First-principles data

Calculations on a MnScTiO4(1 0 0) slab in #74 with DFT (r2SCAN) yield a surface energy σ of 1.47 J m-2.
With DFT (r2SCAN), we obtain for an ordered K0.25Na0.75(10-10) slab in #194 a surface energy σ of 0.16 J m-2.
Calculations on a PbY8In7O24(1 0 0) slab in #2 with DFT (r2SCAN) yield a surface energy σ of 1.26 J m-2.
Calculations on the (111) surface of LiMgPt2 in Fm-3m with DFT (r2SCAN) yield a surface energy σ of 1.71 J m-2.